We ran HSE06 ΔSCF on r²SCAN+rVV10 geometries on an F atom (bonded to Si of the surface; one of 2 alike) of reacted SF6 (split into F3S (on Ge), F (on Ge) and 2 × F (on Si)) on bare Si0.5Ge0.5(100), with buckled dimers (p(2×2)) (coverage 0.82 per nm²) (remark: its lab check passed, but had no case like this; one random arrangement of the alloy; other products may be lower) and found that its core-level F 1s binding energy (from the vacuum level of the adsorbate-free surface, calibrated to one measured line) is 690.17 eV.